Within r2SCAN+rVV10, Eu3Be4Si2As2 in P-3m1 is found to have a crystallographic density D_x of 5.59 g/cc, an energy relative to competing phases of 81 meV per atom, an energy of cohesion of 4.11 eV per atom and a total DOS at the Fermi energy of 0.51 per eV per atom. TlAgF6 in R-3 was studied in r²SCAN, where its crystallographic density D_x equals 6.13 g/cc, its energy relative to competing phases equals 45 meV per atom and its energy of cohesion equals 2.82 eV per atom. alpha-NaFeO2-type SrHfN2 was studied in r²SCAN, where its crystallographic density D_x equals 8.56 g/cc, its energy relative to competing phases equals 17 meV per atom and its energy of cohesion equals 6.03 eV per atom. Within r2SCAN+U, RaFeO3 in P63mc is found to have a crystallographic density D_x of 7.96 g/cc and an energy relative to competing phases of 29 meV per atom. LuBiSe3 in C2/m was studied in r2SCAN+rVV10, where its crystallographic density D_x equals 7.15 g/cc, its energy relative to competing phases equals 27 meV per atom and its energy of cohesion equals 4.27 eV per atom. Fe2(AsO4)(PO4) in C2 was studied in r2SCAN+U, where its crystallographic density D_x equals 2.79 g/cc. SrNi4O8 in R-3m was studied in r2SCAN+U, where its crystallographic density D_x equals 4.50 g/cc and its energy relative to competing phases equals 30 meV per atom. Bi2IrI3 in C2/m was studied in r2SCAN+rVV10, where its crystallographic density D_x equals 8.13 g/cc, its energy relative to competing phases equals 157 meV per atom and its energy of cohesion equals 3.04 eV per atom. CuAlS2 in P-4m2 was studied in r²SCAN, where its crystallographic density D_x equals 3.50 g/cc, its energy relative to competing phases equals 13 meV per atom and its energy of cohesion equals 4.31 eV per atom. In the lab, CuAlS2 (chalcopyrite, I-42d) shows a density of 3.47 g/cm³. RbSmS2 in R-3m was studied in r2SCAN+rVV10, where its crystallographic density D_x equals 4.41 g/cc and its energy relative to competing phases equals -174 meV per atom. Within PBE, Rb3TaSe4 in I-43m is found to have a crystallographic density D_x of 4.13 g/cc, an energy relative to competing phases of -180 meV per atom and an energy of cohesion of 3.74 eV per atom. Within r2SCAN+rVV10, TlLuO2 in R-3m is found to have a crystallographic density D_x of 10.76 g/cc, an energy relative to competing phases of 91 meV per atom and an energy of cohesion of 5.77 eV per atom. C6H8S3 in C2 was studied in r2SCAN+D4, where its crystallographic density D_x equals 1.43 g/cc and its energy relative to competing phases equals 153 meV per atom. Within r2SCAN+U, Li3NiF5 in P1 is found to have a crystallographic density D_x of 3.41 g/cc. Within r²SCAN, Cs5AuSn4 in I-4 (spin-paired calculation) is found to have a crystallographic density D_x of 4.49 g/cc and an energy of cohesion of 2.36 eV per atom. Ag2PdCl5 in P-1 was studied in r²SCAN, where its crystallographic density D_x equals 4.22 g/cc, its energy relative to competing phases equals 15 meV per atom and its energy of cohesion equals 2.67 eV per atom. Within r2SCAN+rVV10, Pr3Zr2Sb3 in P4/mmm is found to have a crystallographic density D_x of 6.91 g/cc, an energy relative to competing phases of 58 meV per atom and a total DOS at the Fermi energy of 0.60 per eV per atom. Ti3TaSn2B4 in P-6m2 was studied in PBE, where its crystallographic density D_x equals 7.67 g/cc, its energy relative to competing phases equals 51 meV per atom, its energy of cohesion equals 6.24 eV per atom and its total DOS at the Fermi energy equals 0.44 per eV per atom. Within r2SCAN+U, Li4Fe5(PO4)6 in Pc is found to have a crystallographic density D_x of 3.24 g/cc and an energy relative to competing phases of 11 meV per atom. Pb3(AsO4)2 in R-3m was studied in r²SCAN, where its crystallographic density D_x equals 7.92 g/cc, its energy relative to competing phases equals 22 meV per atom and its energy of cohesion equals 4.27 eV per atom. In experiments on Pb3(AsO4)2 (phase not stated), the density is 7.8 g/cm³. Within PBEsol, Ac2CuGa in Fm-3m is found to have a crystallographic density D_x of 8.88 g/cc and a total DOS at the Fermi energy of 0.82 per eV per atom. Within r²SCAN, ZrZn2Al2 in Cmmm is found to have a crystallographic density D_x of 5.65 g/cc, an energy relative to competing phases of 30 meV per atom, an energy of cohesion of 3.55 eV per atom and a total DOS at the Fermi energy of 0.31 per eV per atom. γ-Ca2SiO4 in Pnma was studied in r²SCAN, where its crystallographic density D_x equals 2.98 g/cc, its energy relative to competing phases equals -34 meV per atom and its energy of cohesion equals 6.21 eV per atom. Measurements on it find a density of 2.96 g/cm³ (γ, powder, X-ray diffraction). Within PBE, terlinguaite (Hg2OCl) is found to have a crystallographic density D_x of 8.58 g/cc, an energy relative to competing phases of 25 meV per atom and an energy of cohesion of 1.65 eV per atom. In experiments on it, the density is 9.31 g/cm³ (terlinguaite, X-ray).